{"compound": "amorphous SiO₂ surface bearing 4.1 OH groups per nm²", "system": "reaction O-H* + O-SiMe2(NMe2)* → (O)2SiMe2* + HNMe2 (later ligand exchange; following O-H* + SiMe2(NMe2)2 → O-SiMe2(NMe2)* + HNMe2; the grafted Si is bonded to one O of the surface), 1.45 nm² supercell", "method": "r2SCAN+rVV10", "remark": "one patch of a glass that a learned potential made", "H-N distance at the transition state (a bond that the reaction forms) [Å]": 1.02, "Si-O distance at the transition state (a bond that the reaction forms) [Å]": 2.33, "O-H distance at the transition state (a bond that the reaction breaks) [Å]": 1.99, "Si-N distance at the transition state (a bond that the reaction breaks) [Å]": 1.93, "lower bound on the transition state's imaginary frequency [cm-1]": 121}